DFT results

We ran r²SCAN on LiSr2TcO6 in P21/c and found that its distance to the next valence band is 0.00 eV.
We ran r²SCAN shifted to the HSE06 gap on RbMoO2F3 in Imma and found that its refractive index at long wavelengths is 1.68, its electronic permittivity is 2.83, its refractive index at 589 nm is 1.71, its birefringence at long wavelengths is 0.237, its birefringence at 589 nm is 0.261 and its Abbe number is 36.
We ran r²SCAN+rVV10 on CsInAl2Cl8 in R-3 and found that its mean Bader charge (Cs) is 0.89 e, its mean Bader charge (In) is 0.85 e, its mean Bader charge (Al) is 2.46 e and its mean Bader charge (Cl) is -0.83 e.
When γ-Cu3Sn in Fm-3m is calculated with r²SCAN, the absorption of a small sphere in water (400 to 700 nm) is 13 μm²/μm³ and the absorption of a small sphere in water (700 to 1350 nm) is 7.7 μm²/μm³.
We ran r²SCAN+rVV10 on HfSiTe4 in Cmc21 and found that its electron mass (along a) is 0.39 m_e, its electron mass (along c) is 0.44 m_e and its electron mass (along b) is 0.68 m_e.
When Mg5Ir6Si in Immm is calculated with r²SCAN, the formation energy is -0.47 eV/atom.
When HfNbRu2 in P4/mmm is calculated with r²SCAN, the field gradient Vzz (Hf) is -0.92 ×10²¹ V/m², the field gradient's asymmetry (Hf) is 0.00, the quadrupole coupling size (Hf) is 74.6 MHz, the highest NQR line (Hf) is 16.0 MHz, the field gradient Vzz (Nb) is 0.47 ×10²¹ V/m² and the field gradient's asymmetry (Nb) is 0.00.
We ran r²SCAN on Mg5In4Al in P4/mmm and found that its permittivity at 633 nm (ε1) is -14 and its permittivity at 633 nm (ε2) is 28.
We ran r²SCAN on CaPd3As2 in C2/m and found that its electrons per atom (filled shells, Pd 4d) is 9.3, its band centre from the Fermi level (filled shells, Pd 4d) is -3.32 eV, its electrons per atom (filled shells, As 4s) is 1.7, its band centre from the Fermi level (filled shells, As 4s) is -11.70 eV, its electrons per atom (filled shells, As 4p) is 3.8 and its band centre from the Fermi level (filled shells, As 4p) is -3.94 eV.
When CeAcN2I in P21/m is calculated with r²SCAN+rVV10, the quadrupole coupling size (I) is 90.4 MHz and the highest NQR line (I) is 24.2 MHz.
We ran HSE06 on Bi3FeCr2O12 in C2/c and found that its theoretical band gap with spin-orbit coupling is 2.83 eV.
When Nb5AlAs2 in I4/mcm is calculated with r²SCAN, the absorption of a small sphere in water (400 to 700 nm) is 12 μm²/μm³ and the absorption of a small sphere in water (700 to 1350 nm) is 3.9 μm²/μm³.
We ran r²SCAN on LiAgF5 in I-4 and found that its bulk modulus is 33 GPa.
When CuAu8In2 in C2/m is calculated with r²SCAN, the states at Fermi level with spin-orbit coupling is 0.27 per eV per atom.
We ran r²SCAN on MoMnFe4 in F-43m and found that its site moments (Mo) is -1.08 μB, its site moments (Mn) is 3.65 μB and its site moments (Fe) is 2.55 μB.
We ran r²SCAN on CaNi2SiAs in I4mm and found that its states at the Fermi level is 0.61 per eV per atom.